DFT results

sapphire (Al₂O₃), Zr dopant on an Al site, charge -1, spin 1, about C3 symmetry, nucleus: Al with 6 O at 1.84 to 1.97 Å, 4.76 Å from the atom with the most spin, mean of 3 alike
functional: PBEsol on HSE06 geometries
remark: the isotropic part lacks core polarization
isotropic ²⁷Al hyperfine coupling a: 5.70 MHz
axial ²⁷Al hyperfine coupling b (A∥ = a + 2b): 0.26 MHz